monoclinic AgHg2GaSe3S (Cm)
functional: r2SCAN meta-GGA
θ_D from elastic constants: 173.1 K

HfTeHI (R3m), neutral Te-on-I antisite, 28-atom cell, from the pure elements
functional: r2SCAN+D3(BJ)-ATM
formation energy E_f: 1.29 eV

tetragonal AgCd2GaTe4 (silver cadmium gallium telluride) (I-42m), Ga-site In (In_Ga), 1 out of 4
functional: RS-DDH
calculated largest energy gap near the Fermi level: 1.164 eV
calculated HOMO-LUMO energy gap ΔE_HL: 1.164 eV

triclinic In2Ta2CO7 (P-1), near configuration
functional: LC-ωPBE
remark: doubtful: it includes the strain energy of another functional's geometry
pair interaction energy (negative = attractive): -5.497 eV

tetragonal AgIn3As2Te2 (P-4m2), In-site Tl (Tl_In) (next to 2 As and 2 Te), 1 out of 12
functional: B1WC
calculated largest energy gap near the Fermi level: 0.390 eV
calculated HOMO-LUMO energy gap ΔE_HL: 0.390 eV

TiPd5Si (P4/mmm), neutral Pd-on-Si antisite, 28-atom cell, from the pure elements
functional: r2SCAN meta-GGA
formation energy E_f: 2.95 eV

HfZr2 (P6/mmm), (10-11) surface, 10.0 Å film
functional: HSE12s+SOC
DOS near E_F (about ±0.2 eV): 1.085 states/eV per atom

rhombohedral MgZr2N (magnesium zirconium nitride) (R3m), neutral Mg vacancy (V_Mg), 28-atom supercell
functional: HSE06 hybrid DFT
DOS near E_F (about ±0.4 eV): 0.511 states/eV per atom

monoclinic ordered MoSe0.5Te1.5 (Pm), 2D sheet, 3L
functional: HSE06+D3(BJ)
DOS near E_F (about ±0.2 eV): 0.137 states/eV per atom

monoclinic BaTiO3 (barium titanium oxide) (C2/c)
functional: HISS+SOC
calculated E_g (direct): 6.670 eV
experiment: BaTiO3 (tetragonal, P4mm): smallest direct gap = 3.13 eV (single crystal, 298 K, from k^2 extrapolation, optical absorption edge)

cubic Ta-Ru-Fe-Al compound TaRuFeAl (F-43m), (110) surface, slab thickness = 17.0 Å
functional: GGA-PBEsol
work function: 4.67 eV

trigonal TaMo3Se7Te (P3m1), neutral Se on the Mo site (Se_Mo) (site 2 of 3), 36-atom supercell, elemental reference states
functional: DFT-LDA
remark: doubtful: it includes the strain energy of another functional's geometry
formation energy E_f: 4.33 eV

Cr3N (P312), neutral Cr vacancy, 24-atom cell, N-rich
functional: HSE06 hybrid DFT
remark: doubtful: it includes the strain energy of another functional's geometry
formation energy E_f: 1.31 eV

tetragonal TiCu3S4 (titanium copper sulfide) (I-42m), neutral Cu vacancy (V_Cu) (site 2 of 2), 32-atom supercell, elemental reference states
functional: GGA-PBEsol
formation energy E_f: 1.47 eV

trigonal NbVC (niobium vanadium carbide) (P3m1), C-site P (P_C) (next to 6 V), 1 out of 12
functional: SOGGA11
remark: doubtful: it includes the strain energy of another functional's geometry
ΔE_sub: 1.05 eV

Ni4GeSi (Pmn21), (100) surface, 3.7 Å film
functional: GGA-PBEsol
work function: 4.84 eV